Calculated properties

## hydroxylated α-cristobalite SiO₂(101) (single silanols, 4.9 OH/nm²), O atom (in C9H17N2O3Zr; bonded to H and O; donating an H bond to O) of the adsorbed product of the step O-Zr(C5H5)(NMe2)2* + O3 → O-Zr(C5H5)(NMe2)(NMeCH2-OOOH)* (earlier: ZrCp(NMe2)3 binds at O-H and loses NMe2 as HNMe2), θ = 0.61 nm⁻²
r2SCAN+rVV10 results
remark: the product may have lower forms
d(O–H): 0.99 Å
bond length d(O-O): 1.43 Å
H···O distance of the donated hydrogen bond: 1.75 Å
height h above the top non-H atom of the adsorbate-free slab: 2.0 Å

## hydroxylated monoclinic HfO₂(1̄11) surface (2.3 terminal OH/nm², 2.3 bridging OH/nm²), O atom (in C6H19N3OTa; bonded to H and Ta, and to Hf of the surface; donating an H bond to O) of the adsorbed product of the step O-Ta(NMe2)4* + H2O → O-Ta(NMe2)3(OH)* + HNMe2 (earlier: Ta(NMe2)5 binds at O-H and loses NMe2 as HNMe2), θ = 0.76 nm⁻²
r2SCAN+rVV10 results
remark: the product may have lower forms
d(O–H): 1.02 Å
d(O–Ta): 1.98 Å
O–Hf(surf) bond length: 2.19 Å
H···O distance of the donated hydrogen bond: 1.57 Å
height h above the top non-H atom of the adsorbate-free slab: 0.2 Å